formula, space group, system, theory, phonon thermal conductivity along the c axis at 100 K from r2SCAN Boltzmann transport calculations [W/(m K)]
α-bismuth oxide, -, "temperature: 100, grain: 2", r2SCAN+rVV10, 6.59
K2SiAs2, "Ibam, No. 72", temperature: 100, r2SCAN meta-GGA, 8.10
Ag2SnTe2Se, "Cmc2_1, No. 36", temperature: 100, r2SCAN meta-GGA, 2.52